First-principles data

## the fifth transition state in the aqueous cleavage of the Si-N bond of Si(NH2)3-NHSi(CH3)3 (a cluster model of SiCN) by HF with H3O⁺, 3 further explicit waters, etchant at 1 mol/L, its parts already together, associative path; at this point: H transfer
B3LYP-D4/C-PCM results
d(Si–N) for the bond to the leaving group: 1.931 Å
magnitude of the unstable-mode frequency: 799 cm^-1

## the second transition state in the aqueous cleavage of the Si-N bond of Si(NHSiH3)(NH2)2-NH2 (a cluster model of silicon nitride) by acid hydrolysis with H3O⁺, 3 further explicit waters, etchant at 1 mol/L, associative path; at this point: H transfer
B3LYP-D4/C-PCM results
d(Si–N) for the bond to the leaving group: 2.017 Å
magnitude of the unstable-mode frequency: 562 cm^-1